Relaxed structures from a DFT study of these cases:
- bulk polar (Pca21) HfO2; stress-free
- bulk CsCl-type RhAl; stress-free
- a shorted capacitor of polar (Pca21) HfO2 (001) between RhAl(110) electrodes; 8 cation planes thick, CsCl-type RhAl strained to fit the film, abrupt single-domain model

They can include metastable forms, forms that only their symmetry keeps from distorting, and reference structures, such as a clean host or a free molecule. Many lattices were held, and may come from another functional. Learned potentials proposed many of the starting structures, and made any amorphous part.

A periodic stack of film and electrode (30 Al, 48 Hf, 96 O and 30 Rh atoms), relaxed in r2SCAN+rVV10 with its third lattice vector free:
204
Lattice="5.2214 0 0 0 15.0354 0 2.4694 3.4405 31.083" pbc="T T T"
Hf 2.535 7.653 0.02
Hf 5.178 9.763 0.082
Hf 2.641 12.474 0.074
O 3.478 0.899 0.594
O 0.802 6.6 0.64
O 0.864 11.551 0.65
O 0.859 1.523 0.705
O 3.421 5.962 0.72
O 3.518 10.863 0.797
O 1.505 13.958 1.05
O 4.058 3.491 1.165
O 1.446 3.972 1.187
O 4.138 13.532 1.175
O 4.066 8.517 1.345
O 1.475 8.939 1.314
Hf 2.885 14.949 2.417
Hf 0.266 2.566 2.463
Hf 2.869 4.884 2.47
Hf 0.284 7.518 2.542
Hf 0.275 12.535 2.462
Hf 2.913 9.864 2.601
O 4.621 0.853 3.133
O 2.044 11.613 3.145
O 2.019 1.575 3.155
O 4.642 5.824 3.176
O 2.035 6.579 3.207
O 4.665 10.865 3.235
O 3.935 3.502 3.715
O 1.328 3.914 3.723
O 3.924 13.548 3.688
O 1.318 13.946 3.656
O 3.973 8.494 3.818
O 1.348 8.924 3.799
Hf 2.539 2.542 4.994
Hf 5.152 4.859 5.012
Hf 2.551 12.583 4.984
Hf 5.147 14.898 4.966
Hf 2.541 7.548 5.062
Hf 5.164 9.877 5.07
O 0.777 1.573 5.646
O 3.397 0.825 5.653
O 3.397 5.83 5.686
O 0.772 6.584 5.694
O 3.385 10.855 5.677
O 0.801 11.605 5.678
O 4.091 3.488 6.248
O 1.482 3.913 6.244
O 4.1 13.519 6.233
O 1.486 13.951 6.225
O 4.086 8.511 6.307
O 1.48 8.927 6.304
Hf 5.499 2.53 7.511
Hf 2.886 4.858 7.526
Hf 5.509 12.58 7.517
Hf 2.898 14.891 7.51
Hf 5.499 7.552 7.555
Hf 2.89 9.892 7.551
O 2.051 1.58 8.145
O 4.649 5.831 8.187
O 2.047 6.59 8.191
O 4.663 10.853 8.183
O 2.038 11.608 8.196
O 4.656 15.844 8.165
O 3.953 3.487 8.766
O 1.34 3.912 8.755
O 3.958 8.516 8.803
O 1.346 8.932 8.807
O 3.958 13.509 8.772
O 1.347 13.949 8.774
Hf 2.541 2.519 10.022
Hf 5.158 4.856 10.027
Hf 2.547 7.564 10.047
Hf 5.139 14.881 10.049
Hf 5.156 9.897 10.053
Hf 2.538 12.582 10.05
O 5.97 1.596 10.623
O 3.36 15.814 10.646
O 3.389 5.831 10.672
O 6.003 6.595 10.699
O 3.382 10.843 10.693
O 6 11.615 10.702
O 4.088 3.485 11.275
O 1.469 3.911 11.255
O 4.089 8.514 11.314
O 1.486 8.942 11.322
O 4.071 13.489 11.316
O 1.465 13.95 11.315
Hf 5.498 2.49 12.528
Hf 2.874 4.853 12.497
Hf 5.52 7.586 12.539
Hf 2.906 9.918 12.567
Hf 5.519 12.582 12.577
Hf 2.906 14.877 12.578
O 2.106 1.632 13.037
O 4.726 15.733 13.041
O 4.65 5.854 13.148
O 2.052 6.603 13.207
O 4.708 10.809 13.169
O 2.082 11.65 13.179
O 1.354 3.932 13.738
O 3.936 3.493 13.769
O 3.997 8.508 13.843
O 1.366 8.95 13.857
O 4.006 13.458 13.879
O 1.378 13.959 13.867
Hf 5.128 4.859 14.93
Hf 2.477 2.507 15.004
Hf 2.574 7.581 15.018
Hf 5.15 9.936 15.078
Hf 2.527 12.594 15.114
Hf 5.127 14.881 15.07
O 5.805 1.723 15.259
O 3.258 15.69 15.329
O 3.318 10.777 15.555
O 5.935 11.704 15.595
O 3.403 5.849 15.654
O 6.038 6.583 15.709
O 4.077 3.511 16.245
O 1.371 4.055 16.223
O 4.076 8.469 16.419
O 1.467 8.914 16.423
O 3.935 13.496 16.514
O 1.391 14.004 16.452
O 2.225 2.002 17.207
Hf 5.496 2.581 17.367
Hf 2.886 4.753 17.439
Hf 5.558 7.466 17.438
Hf 2.828 15.163 17.43
Hf 2.929 9.892 17.569
Hf 5.466 12.587 17.601
O 4.812 15.74 17.63
O 4.672 10.784 17.903
O 1.96 11.56 18
O 4.161 6.195 18.161
Rh 6.31 5.515 19.271
Al 5.035 15.848 19.646
Al 3.246 6.477 19.737
Rh 4.502 3.223 19.781
Al 1.748 11.298 19.905
Al 1.948 3.382 19.996
Rh 2.481 8.788 20.026
Al 5.126 8.886 20.139
Rh 4.303 11.254 20.097
Al 3.4 13.636 20.124
Rh 6.002 13.619 20.122
Rh 2.46 15.966 20.085
O 4.583 5.818 20.713
Al 5.184 4.765 22.012
Al 3.449 17.38 22.014
Rh 2.451 4.862 22.079
Al 6.835 7.412 22.055
Al 3.425 9.971 22.132
Rh 6.022 17.364 22.091
Rh 4.182 7.546 22.162
Rh 6.06 9.968 22.175
Rh 2.573 12.406 22.193
Al 5.174 12.411 22.155
Rh 4.296 14.908 22.17
Al 6.888 14.891 22.152
Rh 4.249 3.645 24.112
Al 6.864 3.643 24.09
Al 3.369 6.139 24.139
Rh 5.951 6.167 24.091
Rh 2.522 8.685 24.202
Al 5.146 8.667 24.2
Rh 4.328 11.171 24.243
Al 3.439 13.668 24.232
Rh 6.051 13.661 24.232
Rh 2.542 16.188 24.166
Al 5.15 16.172 24.169
Al 6.934 11.18 24.276
Rh 2.463 4.902 26.138
Al 5.055 4.87 26.223
Rh 4.274 7.36 26.235
Al 6.859 7.368 26.222
Rh 4.305 14.938 26.247
Al 3.371 17.455 26.245
Rh 5.968 17.467 26.179
Al 3.438 9.892 26.252
Rh 6.031 9.87 26.273
Rh 2.64 12.411 26.32
Al 5.25 12.436 26.35
Al 6.932 14.972 26.253
Rh 5.964 5.988 28.225
Rh 2.613 8.658 28.184
Rh 4.368 11.012 28.247
Rh 2.592 16.214 28.247
Al 6.683 3.62 28.281
Al 3.315 6.048 28.316
Rh 6.411 13.753 28.263
Al 5.149 16.361 28.256
Rh 3.985 3.659 28.364
Al 6.986 11.03 28.413
Al 5.225 8.64 28.469
Al 3.729 13.742 28.477
O 4.93 14.93 29.383
O 6.286 17.183 29.676
O 3.243 6.921 29.874
O 5.78 7.6 29.867
O 3.916 12.516 29.863
O 6.599 11.834 29.968
Hf 4.949 6.047 30.981
Hf 7.543 8.345 31.048
Hf 7.648 18.381 31.043
